First-principles data

OH-terminated α-cristobalite SiO₂(101) bearing 4.9 single Si–OH groups per square nanometer, O atom (in C4H11O2Si; bonded to C and Si; accepting an H bond from O; one of 2 alike) of the adsorbed product of the step O-Si(OEt)3* → O-SiH(OEt)2* + MeCH=O (earlier: Si(OEt)4 binds at O-H and loses OEt as EtOH), 0.61 nm⁻² coverage by PBEsol ΔSCF on r2SCAN+rVV10 geometries (remark: not checked against measurements; the product may have lower forms) -> shift in oxygen 1s binding energy from that of oxygen bonded to carbon and silicon in tetraethoxysilane vapour 0.69 eV
HfO2/SiO2 on Si0.75Ge0.25(001) strained to Si, O atom (bonded to 2 Si at 1.60 to 1.64 Å with an angle of 143°; 5.0 Å from the defect's centre; 1.1 Å into the amorphous SiO2 from the Si0.75Ge0.25/SiO2 interface at the channel's upper face) at a Si vacancy with added 3 H (charge -1; 3.2 Å into the Si0.75Ge0.25 from the Si0.75Ge0.25/SiO2 interface at the channel's upper face) in a stack by PBEsol ΔSCF on HSE06 geometries (remark: atoms' shifts narrowly missed their lab check; one small model of the interface; the alloy is an ordered stand-in) -> O 1s chemical shift relative to the same atom in the absence of the defect -0.19 eV, initial-state contribution to the O 1s core-level shift relative to the same atom without the defect -0.23 eV, final-state contribution to the O 1s core-level shift relative to the same atom without the defect 0.04 eV
all-amorphous Al₂O₃-on-InGaZn₄O₇ stack, O atom (bonded to 1 H at 0.97 Å, 1 Ga at 1.88 Å, 1 Zn at 1.96 Å and 1 In at 2.30 Å; bonded to the added H; 4.2 Å into the amorphous InGaZn4O7 from the interface) at C on O's site with added H (charge +7; 2.8 Å into the amorphous InGaZn4O7 from the interface) in a stack by r2SCAN ΔSCF on HSE06 geometries (remark: atoms' shifts narrowly missed their lab check; one small model of the interface; includes a wider rearrangement of the stack; an unsure alignment; atoms move off their sites) -> core-level shift (CLS) of O 1s from its mean binding energy inside the pristine (defect-free) amorphous InGaZn₄O₇ 2.99 eV
all-amorphous ZrO₂-on-Al₂O₃ stack, O atom (bonded to 3 Al at 1.77 to 1.83 Å; 1.9 Å from the defect's centre; 3.2 Å into the amorphous Al2O3 from the interface) at an O vacancy (charge +2; 4.2 Å into the amorphous Al2O3 from the interface) in a stack by r2SCAN ΔSCF on HSE06 geometries (remark: atoms' shifts narrowly missed their lab check; one small model of the interface; includes a wider rearrangement of the stack; includes this model's interface dipole) -> core-level shift (CLS) of O 1s from its mean binding energy inside the pristine (defect-free) amorphous ZrO₂ 1.47 eV
β-Ga2O3 in C2/m, In on Ga's site next to Zr on Ga's site, charge +1, on the Ga site with 6 O at 1.94 to 2.07 Å, atom: O with 2 Ga at 1.88 to 2.12 Å, 1 Zr at 2.13 Å and 1 In at 2.23 Å, 2.1 Å from the defect by r2SCAN ΔSCF (remark: such values missed their lab check) -> ΔEB(O 1s) relative to the same site in the perfect lattice 0.36 eV, O 1s core-level shift with respect to the site-averaged pristine bulk value 0.46 eV, O 1s initial-state CLS vs. the equivalent site in defect-free bulk 0.37 eV, final-state relaxation contribution to the O 1s BE shift from the perfect-lattice value at the same site -0.01 eV
alpha-Al₂O₃ in R-3c, No. 167, aluminum-site hafnium neighboring aluminum-site magnesium, charge 0, atom: O with 2 Al at 1.81 to 1.91 Å, 1 Hf at 1.95 Å and 1 Mg at 2.14 Å, 2.0 Å from the defect by r2SCAN ΔSCF (remark: such values missed their lab check) -> O 1s core-level shift (CLS) referenced to the ideal bulk crystal -0.04 eV, initial-state contribution to the O 1s core-level shift relative to the perfect crystal 0.15 eV, ΔEB(O 1s) due to final-state effects (vs. the pristine host) -0.19 eV
amorphous gallium zinc oxide with an atomic Ga:Zn ratio of 1:1, hydroxyl's O at interstitial H (charge -1; with two electrons trapped on metals) by HSE06 ΔSCF on r2SCAN geometries (remark: a learned potential made the glass; without the cell's charged background, about 0.2 eV higher per unit of positive charge; some sites may ionize in a larger cell; most sites include a lasting rearrangement of the glass) -> average O 1s chemical shift from the mean oxygen binding energy in the defect-free film (33 sites) 0.82 eV, O 1s core-level binding energy shift relative to the O average in the defect-free film (minimum over 33 sites) -0.01 eV, Eb(O 1s, highest of 33 sites) − Eb(O 1s, defect-free film mean) 1.67 eV, O 1s XPS binding energy shift from the oxygen average of the defect-free film, mean of the 12 sites coordinated to 1 Ga and 1 Zn 0.90 eV, O 1s XPS binding energy shift from the oxygen average of the defect-free film, mean of the 8 sites coordinated to 1 Ga and 2 Zn 0.99 eV, O 1s BE shift vs. the defect-free film's O mean (average of the 6 sites with 2 Zn as bonded neighbors) 0.57 eV
hydroxylated hexagonal La2O3(0001), with 10.0 OH per nm², surface O atom (bonded to 3 La, and to C of the adsorbate; 0.3 Å below the adsorbate-free surface's top heavy atom) beside intact adsorbed acetylacetone (enol), coverage 0.83 per nm² by r2SCAN ΔSCF on r2SCAN+rVV10 geometries (remark: its lab check passed, but had no case like this; one of several forms of this termination; the surface is metastable, as it has a lower form; the substrate's O line converged slowly; at best metastable, as a reacted form is lower; a bond of the surface opens; a little less sure, as it converged slowly) -> O 1s relative binding energy (substrate line set to zero) 1.86 eV, final-state relaxation term in BE(O 1s) − BE(substrate O 1s) 0.89 eV
Si₄O₅N₂/Si(001) stack, O atom (bonded to 2 Si at 1.64 to 1.65 Å with an angle of 153°; 2.5 Å from the defect's centre; 4.4 Å into the amorphous Si4O5N2 from the other interface) at a Si dangling bond (backed by two N and one O) with added OH (charge 0; 4.2 Å into the amorphous Si4O5N2 from the interface) in a stack by HSE06 ΔSCF (remark: atoms' shifts narrowly missed their lab check; one small model of the interface) -> core-level shift (CLS) of O 1s from its mean binding energy inside the pristine (defect-free) amorphous Si₄O₅N₂ 0.35 eV
all-amorphous Al₂O₃-on-InGaZnO₄ stack, O atom (bonded to 3 Ga at 1.87 to 1.95 Å; 3.5 Å from the defect's centre; 3.9 Å into the amorphous InGaZnO4 from the interface) at N on O's site with added H (charge 0; 0.7 Å into the amorphous InGaZnO4 from the interface) in a stack by HSE06 ΔSCF (remark: atoms' shifts narrowly missed their lab check; one small model of the interface; includes a wider rearrangement of the stack) -> O 1s chemical shift relative to the same atom in the absence of the defect -0.02 eV
amorphous indium gallium zinc oxide with an atomic ratio of In:Ga:Zn = 1:4:1, O atom (of a hydroxyl; neighbours Zn at 2.01 Å (which has 4 O), In at 2.16 Å (5 O); H at 0.966 Å; 0.97 Å from the defect) at interstitial H (charge -1; as a hydroxyl; nearest metals Zn at 2.7 Å, In at 2.7 Å, In at 3.1 Å, Zn at 3.2 Å and Ga at 3.3 Å) by r2SCAN ΔSCF (remark: a learned potential made the glass; metals trap two of the electrons, and in HSE06 such forms are almost never as stable as charge +1; without the cell's charged background, about 0.2 eV higher per unit of positive charge) -> O 1s XPS binding energy shift vs. the mean over O atoms in the defect-free film 0.54 eV
adsorbate-free Ir(111), O atom (in C3NiO3; bonded to C; O-C 1.16 Å; one of 2 alike) of the adsorbed product of the step Ni(CO)4 → Ni(CO)3* + CO*, 0.98 nm⁻² coverage by RPBE ΔSCF on r2SCAN+rVV10 geometries (remark: not checked against measurements; the product may have lower forms) -> O 1s binding energy shift relative to O bonded to C in gas-phase Ni(CO)₄ (work function of the adsorbate-free surface added) -3.44 eV
monoclinic ZrO2 in P21/c, Hf on Zr's site next to interstitial H, charge -1, atom: O with 1 Hf at 2.09 Å and 3 Zr at 2.14 to 2.32 Å, 2.1 Å from the defect by r2SCAN ΔSCF (remark: such values missed their lab check) -> ΔEB(O 1s) relative to the same site in the perfect lattice -0.48 eV, O 1s core-level shift with respect to the site-averaged pristine bulk value -0.26 eV, O 1s initial-state CLS vs. the equivalent site in defect-free bulk -0.47 eV, final-state relaxation contribution to the O 1s BE shift from the perfect-lattice value at the same site -0.01 eV
HfZrO₄ (hafnium zirconium oxide) in Pc, No. 7, oxygen-site carbon neighboring hafnium-site tantalum, polar orthorhombic phase, Hf and Zr in alternate (001) planes, charge +3, on the O site with 2 Hf at 2.04 to 2.13 Å and 1 Zr at 2.17 Å, atom: O with 1 C at 1.51 Å, 1 Ta at 2.05 Å, 1 Zr at 2.35 Å and 1 Hf at 2.65 Å, 1.5 Å from the defect by PBEsol ΔSCF on r2SCAN geometries (remark: such values missed their lab check) -> ΔEB(O 1s) relative to the same site in the perfect lattice 2.17 eV, O 1s core-level shift with respect to the site-averaged pristine bulk value 1.94 eV
bare Cu(100), O atom (bonded to H and C, and to 2 Cu of the surface) of intact adsorbed iPrOH, coverage 0.99 per nm² by RPBE ΔSCF on r2SCAN+rVV10 geometries (remark: not checked against measurements) -> core-level O 1s binding-energy shift (relative to O bonded to H and C in gaseous iPrOH, after adding the adsorbate-free surface's work function) -0.75 eV
amorphous indium gallium zinc oxide with an atomic ratio of In:Ga:Zn = 5:1:3, O atom (neighbours In at 2.08 Å (which has 5 O), In at 2.09 Å (5 O), Zn at 2.13 Å (3 O), In at 2.45 Å (6 O); 3.12 Å from the defect) at an O vacancy holding two H (charge 0; as two H on metals; the missing O was bonded to 2 In and 2 Zn; nearest metals In at 2.1 Å, Zn at 2.3 Å, In at 2.4 Å, Zn at 2.6 Å and Zn at 3.7 Å) by LAK ΔSCF on r2SCAN geometries (remark: not checked against measurements; a learned potential made the glass) -> O 1s XPS binding energy shift vs. the mean over O atoms in the defect-free film 0.26 eV